DFT results

non-crystalline SiCN hydrogenated to 39 at.% H (cell formula Si36N22C28H54), one Ar atom by r²SCAN+rVV10 (remark: not checked against measurements; the glass is a bond-switching model; in some cells the top is approximate, as no saddle converged) => activation energy for permeation, from the gas phase to the top of the easiest path through the glass (median of 5 cells) 0.60 eV, median ZPE-corrected permeation barrier over 5 cells, from the free gas to the highest point of the easiest path through the amorphous network 0.62 eV, median of ETS − E_min for diffusion over 5 cells (TS: highest point of the easiest path through the glass, min: lowest-energy site) 0.75 eV, E_diff incl. ZPE (top of easiest path through the glass vs. lowest site, median of 5 cells) 0.76 eV